{"compound": "Sn₂PtSSe₅", "space_group": "P3m1, #156", "method": "r2SCAN+rVV10+SOC", "hole effective mass (harmonic mean over directions) [m_0]": 1.182}
{"compound": "MgTaAu₂", "space_group": "Pmmm, #47", "method": "PET-MAD-S 1.6 (machine-learned potential)", "lowest ω_opt(Γ) (< 0 if imaginary) [cm⁻¹]": 69.08}
{"compound": "AlB₂N₃", "space_group": "I4̄m2, #119", "system": "at a pressure of 3 GPa", "method": "DFT (PBEsol)", "mean atomic volume [A^3/atom]": 7.2}
{"compound": "Ti₅W", "space_group": "P1̄, #2", "method": "DFT (PBEsol)", "remark": "without LO-TO splitting", "highest-frequency Γ mode without LO–TO splitting [cm⁻¹]": 241}
{"compound": "Al₆P₅As", "space_group": "C222, #21", "system": "at a pressure of 1 GPa", "method": "DD-RSH-CAM", "calculated bandgap [eV]": 2.22}
{"compound": "Rb₂FeRuO₆", "space_group": "R3m, #160", "method": "HSE06 hybrid DFT", "formation enthalpy [eV/atom]": -1.11}
{"compound": "Mg3NbSbO8", "space_group": "R3m", "method": "SevenNet-l3i5 (machine-learned potential)", "transverse sound velocity vt of the polycrystalline aggregate [km/s]": 3.357, "Debye temperature (elastic) [K]": 482.3}
{"compound": "AlBN₂", "space_group": "P3m1, #156", "system": "at a pressure of 2 GPa", "method": "PBEsol0", "calculated bandgap [eV]": 6.19}
{"compound": "Au₃AgZn₄", "space_group": "R3̄m, #166", "system": "at a pressure of 20 GPa", "method": "DFT-LDA", "density of states N(E) averaged over approximately EF ± 0.2 eV [states/eV per atom]": 0.224}
{"compound": "Ba2ZrSnO6", "space_group": "P4/mmm", "method": "rigid-ion Morse (force field)", "GH [GPa]": 99.10, "polycrystalline Young's modulus (Hill) [GPa]": 248.2, "C11 [GPa]": 324.9, "C12 [GPa]": 88.79, "C13 [GPa]": 90.36, "C33 [GPa]": 315.0}
{"compound": "WZrSi₂", "space_group": "P2₁/m, #11", "method": "optPBE-vdW", "mean atomic volume [A^3/atom]": 16.2}
{"compound": "In3Se2S2", "space_group": "C2/m", "system": "-4.5% biaxial strain in the (001) plane, other dimensions held", "method": "PET-OMat-S (machine-learned potential)", "E_strain [meV atom⁻¹]": 35.25, "average of the two in-plane principal stresses (tension taken as positive) [GPa]": -5.780}
{"compound": "CaLaNiCu", "space_group": "Amm2, #38", "system": "-3% strain applied along the [001] axis", "method": "r2SCAN meta-GGA", "mean atomic volume [A^3/atom]": 23.0}
{"compound": "Na₂MgZnAs₂", "space_group": "P4̄m2, #115", "method": "r2SCAN meta-GGA", "hole effective mass (harmonic mean over directions) [m_0]": 0.262}
{"compound": "Co₂GaAl", "space_group": "Fm3̄m, #225", "method": "r2SCAN meta-GGA", "electron-phonon resistivity at 300 K [μΩ·cm]": 4.9}
{"compound": "NaSnBr3", "space_group": "Cmc21", "system": "+1.5% biaxial strain in the (010) plane, other dimensions held", "method": "rVV10", "E_strain [meV atom⁻¹]": 1.594, "average of the two in-plane principal stresses (tension taken as positive) [GPa]": 0.509}
{"compound": "Pb₅CdS₅Se", "space_group": "P3m1, #156", "system": "+2% strain applied along the [0001] axis", "method": "r2SCAN meta-GGA", "mean atomic volume [A^3/atom]": 26.2}
{"compound": "Mg₂La₂Cu₂Si₃Ge", "space_group": "C2, #5", "system": "constrained to the Mg₂La₂Ag₂Si₃Ge lattice", "method": "r2SCAN meta-GGA", "avg. NN distance rNN [angstrom]": 2.691, "⟨dNN⟩ (Cu site, 8-fold coordination) [angstrom]": 2.851}
{"compound": "BaAg₂TiF₈", "space_group": "P2/m, #10", "system": "at a pressure of 2 GPa", "method": "HSE06+BSE", "binding energy E_bind of the lowest momentum-direct exciton [eV]": 1.336, "EX (lowest bright state) [eV]": 2.431}
{"compound": "Ni₂InF₈", "space_group": "C2/m, #12", "system": "constrained to the Pd₂InF₈ lattice", "method": "HSE06 hybrid DFT", "density of states N(E) averaged over approximately EF ± 0.4 eV [states/eV per atom]": 0.190, "spin polarisation in the vicinity of the Fermi level [%]": 100, "largest single-site spin moment (m_max) [Bohr magnetons]": 1.430}
{"compound": "Cd₅Sn₃Se₈", "space_group": "R3̄m, #166", "method": "EV93", "density of states N(E) averaged over approximately EF ± 0.4 eV [states/eV per atom]": 0.143}
{"compound": "SrCa3Pt6Cu2", "space_group": "R3m", "method": "DFT (PBEsol)", "mean atomic volume [A^3/atom]": 18.0}
{"compound": "NaBaSb", "space_group": "P4/nmm, #129", "method": "PET-OMat-S (machine-learned potential)", "lowest ω_opt(Γ) (< 0 if imaginary) [cm⁻¹]": 54.12, "directionally averaged lattice thermal conductivity κL at room temperature [W m⁻¹ K⁻¹]": 1.922, "300 K lattice thermal conductivity (LTC) transverse to the c axis [W m⁻¹ K⁻¹]": 2.103, "phonon thermal conductivity along the c-axis at room temperature [W m⁻¹ K⁻¹]": 1.560, "direction-averaged lattice contribution to the thermal conductivity at room temperature with every element isotopically pure [W m⁻¹ K⁻¹]": 1.929}
{"compound": "LaFe₂SiP", "space_group": "I4mm, #107", "method": "HSE06 hybrid DFT", "formation enthalpy [eV/atom]": -0.37}
{"compound": "rock-salt ZnO", "system": "-0.75% strain applied along the [001] axis", "method": "r2SCAN meta-GGA", "calculated bandgap [eV]": 1.49, "measured": "unstrained ZnO (adamantine, P63mc): band gap = 3.3 eV (300 K)"}
{"compound": "InGaTe₂S", "space_group": "Cm, #8", "method": "BEEF-vdW", "remark": "doubtful: the gap is so narrow that the bands may be inverted", "effective mass of electrons [m_0]": 0.13}
{"compound": "MgHfSe₃", "space_group": "R3̄, #148", "method": "PET-OMat-S (machine-learned potential)", "B0 [GPa]": 60}
{"compound": "MgSn₂As₂", "space_group": "Cmc2₁, #36", "method": "DFT (PBEsol)", "formation enthalpy [eV/atom]": -0.14}
{"compound": "Mg₂Hg₂S₂SeTe", "space_group": "Cm, #8", "method": "DFT (PBEsol)", "formation enthalpy [eV/atom]": -0.66}
{"compound": "Li4IrCu", "space_group": "I422", "method": "LAK", "density of states N(E) averaged over approximately EF ± 0.2 eV [states/eV per atom]": 0.261}
{"compound": "CdZnSe₂", "space_group": "R3m, #160", "system": "(0001) biaxial strain, ε = -1%", "method": "SevenNet-l3i5 (machine-learned potential)", "E_strain [meV atom⁻¹]": 1.406, "average of the two in-plane principal stresses (tension taken as positive) [GPa]": -0.847}
{"compound": "HgGaAlS₃Se", "space_group": "P1, #1", "method": "r2SCAN meta-GGA", "total (electronic + ionic) dielectric constant": 11.0}